Calculations on BSb (P63/mmc) with r2SCAN+rVV10 (remark: doubtful: two programs disagree under rev-vdW-DF2) yield a c lattice constant of 7.823 Å.
With DFT (PBE), we obtain for tetragonal Ge3C (P-4m2, No. 115) (+1% uniaxial strain along [100]) a c lattice constant of 5.286 Å, a ρ_calc of 5.404 g/cm3, an average nearest-neighbor distance ⟨dNN⟩ of 2.194 Å, a d_min(C–first shell) of 2.120 Å, a longest C bond length in the first coordination shell of 2.134 Å and an average transverse strain of -0.257 %.
With DFT (PBEsol), we obtain for tetragonal ordered SrHf0.5Ti0.5O3 (I4/m, No. 87) (+1% biaxial strain in the (110) plane) a c lattice constant of 8.130 Å, a ρ_calc of 6.452 g/cm3, an average nearest-neighbor distance ⟨dNN⟩ of 2.103 Å, a d_min(Sr–first shell) of 2.607 Å, a longest Sr bond length in the first coordination shell of 3.119 Å and a (110) out-of-plane strain of -0.557 %.
Calculations on SnOS (P4/nmm) with DFT (PBE) (remark: doubtful) yield a c lattice constant of 7.924 Å.